Calculated properties

## tetragonal Hf8Si (No. 139)
DFT-PBEsol results
DOS within ~0.2 eV of EF: 0.863 states/eV per atom
VRH shear modulus G: 50.41 GPa
E_VRH: 132.4 GPa
stiffness matrix element C11: 183.1 GPa
stiffness matrix element C12: 80.87 GPa
stiffness matrix element C13: 93.85 GPa

## monoclinic Ta3Ir2PdGaAlIn (No. 6)
SCAN results
DOS within ~0.2 eV of EF: 0.450 states/eV per atom

## rhombohedral Mg4Pt2PdCu (No. 166)
DFT-r2SCAN results
DOS within ~0.2 eV of EF: 0.317 states/eV per atom
VRH shear modulus G: 29.03 GPa
E_VRH: 80.10 GPa
stiffness matrix element C11: 186.3 GPa
stiffness matrix element C12: 83.68 GPa
stiffness matrix element C13: 62.08 GPa

## trigonal Cd2SnSSe2 (No. 164)
AM05 results
DOS within ~0.2 eV of EF: 0.093 states/eV per atom

## monoclinic HgMnSSe (No. 8), in the HgZnSSe lattice
DFT-PBEsol results
DOS within ~0.2 eV of EF: 0.117 states/eV per atom
near-EF spin polarization: -18.84 %
largest atomic spin magnetic moment: 4.117 μ_B

## MoWC2 (P-6m2)
DFT-HSE06 results
DOS within ~0.2 eV of EF: 0.127 states/eV per atom
VRH shear modulus G: 292.9 GPa
E_VRH: 708.9 GPa
stiffness matrix element C11: 727.2 GPa
stiffness matrix element C12: 255.3 GPa
stiffness matrix element C13: 179.3 GPa

## orthorhombic Sc4P3S (No. 65), ε_biax = -0.8% in the (100) plane
DFT-r2SCAN results
DOS within ~0.2 eV of EF: 0.208 states/eV per atom
elastic strain energy: 1.634 meV/atom
half-trace of the in-plane stress tensor (compression negative): -1.815 GPa

## Ti4Ir2Co (R-3m)
DFT (LDA) results
DOS within ~0.2 eV of EF: 1.007 states/eV per atom
largest atomic spin magnetic moment: 0.001 μ_B

## cubic Pt7In (No. 225)
optB88-vdW results
remark: doubtful
DOS within ~0.2 eV of EF: 1.117 states/eV per atom

## tetragonal La2Ga2In2O (No. 139)
DFT-HSE06 results
remark: doubtful: the average over energy may be far from the value at the Fermi level itself, and can even change the other way
DOS within ~0.2 eV of EF: 0.467 states/eV per atom

## monoclinic LaNiAl (No. 12)
SOGGA results
DOS within ~0.2 eV of EF: 0.519 states/eV per atom

## orthorhombic YNiMn (No. 51)
DFT-HSE06 results
DOS within ~0.2 eV of EF: 0.479 states/eV per atom

## orthorhombic EuCa2Sn4 (No. 71)
DFT-r2SCAN results
DOS within ~0.2 eV of EF: 0.466 states/eV per atom
near-EF spin polarization: 18.49 %
VRH shear modulus G: 16.43 GPa
E_VRH: 43.18 GPa
largest atomic spin magnetic moment: 6.987 μ_B
Poisson's ratio (Voigt–Reuss–Hill average): 0.314

## VZnGa (P63/mmc), at 6 GPa
DFT-r2SCAN results
DOS within ~0.2 eV of EF: 0.564 states/eV per atom
near-EF spin polarization: 15.36 %
largest atomic spin magnetic moment: 1.441 μ_B

## cubic UPd4Al (No. 216)
PBEsol+SOC results
remark: doubtful: a missing or small moment may come from starting with too little spin, or none
DOS within ~0.2 eV of EF: 1.737 states/eV per atom

## tetragonal Ta4PdCu (No. 123)
DFT-r2SCAN results
remark: doubtful
DOS within ~0.2 eV of EF: 0.996 states/eV per atom

## Zr5AlC2 (P-6m2)
vdW-DF2 results
DOS within ~0.2 eV of EF: 0.471 states/eV per atom

## tetragonal TaCr7 (No. 139), pressurized to 6 GPa
DFT-HSE06 results
DOS within ~0.2 eV of EF: 0.433 states/eV per atom
VRH shear modulus G: 128.8 GPa
E_VRH: 337.6 GPa
stiffness matrix element C11: 453.7 GPa
stiffness matrix element C12: 268.7 GPa
stiffness matrix element C13: 169.6 GPa

## rhombohedral BaCoF6 (No. 166)
DFT-PBEsol results
DOS within ~0.2 eV of EF: 0.852 states/eV per atom
near-EF spin polarization: -99.98 %
largest atomic spin magnetic moment: 0.744 μ_B

## orthorhombic CdZn2STe2 (No. 21), under biaxial strain of +2% in the (001) plane, other dimensions fixed
DFT (LDA) results
DOS within ~0.2 eV of EF: 0.024 states/eV per atom
elastic strain energy: 7.664 meV/atom
half-trace of the in-plane stress tensor (compression negative): 2.484 GPa

## monoclinic Mg2Ni2Si3 (No. 12), pressurized to 8 GPa
DFT-r2SCAN results
DOS within ~0.2 eV of EF: 0.265 states/eV per atom

## cubic Y3InN (No. 221), in the Y3TiN lattice
r2SCAN+SOC results
remark: doubtful
DOS within ~0.2 eV of EF: 0.401 states/eV per atom

## monoclinic NbPt2Se3Te3 (No. 8), pressurized to 4 GPa
HSE12s+SOC results
remark: doubtful: the average over energy may be far from the value at the Fermi level itself, and can even change the other way
DOS within ~0.2 eV of EF: 0.414 states/eV per atom

## rhombohedral Nb3Mo3SnGe (No. 146)
optB86b-vdW results
DOS within ~0.2 eV of EF: 0.414 states/eV per atom